First-principles data

## gas-phase reaction S(OtBu)2 → S(OH)(OtBu) + Me2C=CH2
transition-state theory on r²SCAN-D4//PBE0-D3(BJ) results
remark: not checked against measurements
log10[k∞(200 °C)/s⁻¹]: -5.1
log10[k∞(300 °C)/s⁻¹]: -1.7
log10[k∞(400 °C)/s⁻¹]: 0.7

## the gas-phase reaction In(iPr)Cl2 → InHCl2 + propene
transition-state theory on ωB97M(2)//PBE0-D3(BJ) results
remark: not checked against measurements
log10[k∞(200 °C)/s⁻¹]: -10.2
log10[k∞(300 °C)/s⁻¹]: -6.1
log10[k∞(400 °C)/s⁻¹]: -3.2